Calculated properties

H-passivated Si<sub>0.5</sub>Ge<sub>0.5</sub>(100)-2×1 (1 H/dimer atom) at an added O coverage of 6.5 atoms nm⁻², removal of one surface atom as SiO(g), surface area of 1.23 nm² per cell by rev-vdW-DF2//r2SCAN+rVV10 (remark: not checked against measurements; a rebuilt layer, which a real surface needn't reach; an upper bound; one random arrangement of the alloy) -> energy cost of removal at the easiest site found, with any ligands abstracted from the surface 4.49 eV
alpha-Al<sub>2</sub>O<sub>3</sub>, La atom occupying an Al lattice site complexed with a Ca atom occupying an Al lattice site, charge 0, spin 1/2, about C1 symmetry, nucleus: Al with 6 O at 1.86 to 1.99 Å, 1.86 Å from the atom with the most spin by PBEsol on HSE06 geometries (remark: the sign means little, as η is near 1) -> quadrupole coupling constant C<sub>Q</sub>(²⁷Al) -3.09 MHz
wurtzite AlN in No. 186, Al vacancy complexed with a Zn atom occupying an Al lattice site, μ<sub>tot</sub>(q = 0) = 2 μB, μ<sub>tot</sub>(q = -1) = 3 μB by DFT-r2SCAN (remark: the spin is unsure; may be a broken-symmetry spin state; such values missed their lab check) -> emission linewidth at 0 K for electron capture by the 0 charge state 0.43 eV
gas-phase abstraction Ti(CH3)2Cp2 + H → Ti(CH2)(CH3)Cp2 + H2 by ωB97M-V//ωB97X-D3(BJ) (remark: this method missed its lab check on transition metals' reaction enthalpies) -> Δ<sub>r</sub>H(298 K) -26.5 kJ mol⁻¹, ΔG of reaction at 100 °C and 1 bar -35.6 kJ mol⁻¹, ΔG of reaction at 200 °C and 1 bar -38.2 kJ mol⁻¹, ΔG of reaction at 300 °C and 1 bar -41.0 kJ mol⁻¹, ΔG of reaction at 400 °C and 1 bar -43.8 kJ mol⁻¹
rutile TiO2 in P42/mnm, Tc on Ti's site, charge -1, spin 1, about D2h symmetry, nucleus: Tc with 6 O at 2.00 to 2.05 Å, part of the defect and with the most spin by r2SCAN on HSE06 geometries (remark: transition-metal guests' couplings missed their lab check; the orbital term is left out, and may be large) -> isotropic ⁹⁹Tc hyperfine coupling a -383 MHz, technetium-99 anisotropic hyperfine coupling b (A∥ = a + 2b) 47.5 MHz
(-111)-oriented monoclinic ZrO<sub>2</sub> after surface hydroxylation (4.5 × 10¹⁴ OH/cm² in bridging sites), surface Zr atom (bonded to 6 O, and to Cl of the adsorbate; 1.5 Å below the adsorbate-free surface's top heavy atom; one of 2 alike) beside intact adsorbed MoOCl4, at a coverage of 0.75/nm² by r2SCAN ΔSCF on r2SCAN+rVV10 geometries (remark: its lab check passed, but had no case like this; a bond of the surface opens; less sure for a transition metal in a compound) -> Zr 3d5/2 core-level shift with respect to the substrate line 0.08 eV, initial-state term of ΔE<sub>B</sub>(Zr 3d5/2) relative to the substrate line 0.09 eV, core-hole screening contribution to the Zr 3d5/2 BE shift relative to the substrate signal -0.01 eV
hexagonal Co in No. 194, self-supporting film (orientation (0001), thickness 0.79 nm), slab of 4 atomic layers, ordered H adlayer (9.6 atoms/nm²) on the top surface, 300 K, transport along [1-100] by RPBE on rescaled PBEsol geometries (remark: not checked against measurements; for the clean film: a lower magnetic state may have been missed) -> G<sub>bal</sub>/G<sub>bal</sub>,clean along the same crystal direction 1.02
three-step thermal ALD of Mo on the Mo(110) surface with sequential MoI<sub>4</sub>, CH<sub>3</sub>CH<sub>2</sub>I and H<sub>2</sub> exposures, doses: 10 Pa for 2 s then 100 Pa for 10 s then 100 Pa for 10 s, with 5 s purges by a mean-field microkinetic model on optB88-vdW//rev-vdW-DF2 (worse than guessing on published processes) (remark: this model missed its lab check; unlimited, CVD-like growth from an endless supply of gas, with solid C favoured; not yet steady) -> net Mo growth per cycle at 400 °C 49 atoms/nm²
Si-I, S substitutional complexed with a N substitutional, ground-state structure at each charge state q by DD-r2SCAN -> lowest of the three principal elastic dipole components, charge +1, Fermi level pinned to the VBM (positive = lattice dilation) -21.5 eV, median eigenvalue of P<sub>ij</sub> for q = +1 and E<sub>F</sub> = E<sub>v</sub> (positive = lattice expansion) -21.5 eV, largest principal value of the elastic dipole tensor in charge state +1 with the Fermi level at the VBM (positive for lattice expansion) 4.3 eV
NiSi in Pnma, Sb migration by the vacancy mechanism, on Si's site, paired with a vacancy of Si, axes b < a < c by DFT-r2SCAN (remark: not checked against measurements; an upper bound; activation energies built on it missed their lab check) -> activation energy for migration in the [010] direction 1.51 eV, upper bound on the migration barrier for three-dimensional diffusion 1.84 eV, highest saddle-point energy for solute jumps, relative to the most stable solute–vacancy pair 0.84 eV
amorphous 3:2:1 indium-gallium-zinc oxide, H atom (neighbours Ga at 1.57 Å (which has 3 O), Zn at 1.82 Å (4 O); nearest O at 2.29 and 2.56 Å) at interstitial H (charge -1; as H on metal; nearest metals Ga at 1.6 Å, Zn at 1.8 Å, Ga at 2.9 Å, Ga at 3.2 Å and In at 3.4 Å) by LAK on r2SCAN geometries (remark: such values missed their lab check, which had only other elements; a learned potential made the glass; usually not the lowest form at this charge) -> ²H quadrupole coupling C_Q (eQV_zz/h) 0.082 MHz, electric-field-gradient (EFG) asymmetry η 0.30
amorphous SiO<sub>2</sub> with a surface OH concentration of 4.1 × 10¹⁴ cm⁻², etch step (*O)2SiCl2 + HCl(g) + H2O(g) → (*O)SiCl3 + *OH + H2O(g) (HCl breaking the Si-O back bond, with H2O as the proton's relay; once the site has reacted with 1 HCl), Si site with initial bond lengths Si-O 1.60, 1.61 Å and Si-Cl 2.02, 2.04 Å, breaking the 1.61 Å bond, 1.45 nm² cell by r2SCAN+rVV10 (remark: a proton is already shared or passed in the adsorbed state; one patch of a glass that a learned potential made; one site of one small amorphous model; the surface is metastable, as it has a lower form) -> zero-point vibrational energy (ZPVE) correction to the barrier height from the adsorbed state 0.07 eV, zero-point correction ΔE<sub>ZPE</sub> to the adsorption energy of the co-adsorbed reactant pair 0.14 eV
ZB InP, N atom occupying a P lattice site complexed with a Be atom occupying an In lattice site, charge +2, Cs symmetry, atom: the defect's Be, with 1 N and 2 P as neighbours by DFT-r2SCAN -> Einstein frequency along the stiffest axis (all other atoms fixed) 825 cm-1, Einstein wavenumber along the intermediate principal axis (all other atoms fixed) 520 cm-1, lowest principal Einstein frequency of the atom with the rest of the lattice held fixed 340 cm-1
a-InGaO (In:Ga = 1:2), O vacancy with one H 2.4 Å away (charge 0; as H on metal; the missing O was bonded to 2 In and 1 Ga; the metals nearest to the vacant site are Ga at 1.7 Å, In at 2.0 Å, In at 2.6 Å, In at 3.1 Å and Ga at 3.5 Å) by DFT-HSE06 (remark: not checked against measurements; a learned potential made the glass) -> E(q) − [E(q+1) + E(q−1)]/2 (positive means charge state q is never stable) 1.09 eV
amorphous In-Ga-Zn oxide (In:Ga:Zn = 2:3:1), In atom (with a share of the trapped electrons; neighbours O at 2.09, 2.27, 2.30, 2.46 and 2.50 Å; nearest metal In at 2.85 Å; 2.3 Å from the defect) at an O vacancy (charge 0; the missing O was bonded to 3 In and 1 Ga; nearest metals In at 1.7 Å, In at 2.3 Å, Ga at 2.5 Å, Ga at 2.8 Å and In at 2.8 Å) by LAK on r2SCAN geometries (remark: such values missed their lab check, which had only other elements; a learned potential made the glass) -> ¹¹⁵In quadrupole coupling C_Q (eQV_zz/h) -241 MHz, electric-field-gradient (EFG) asymmetry η 0.75
TS3 for Si–N cleavage in Si(OH)<sub>3</sub>-NH<sub>2</sub> (Si3N4 cluster model) by HF<sub>2</sub>⁻ in water, 1 further explicit water, etchant at 1 mol/L, associative path; at this point: Si-N breaks by B3LYP-D4/C-PCM -> Si–N_LG distance (LG: leaving group) 2.393 Å, imaginary frequency magnitude 181 cm-1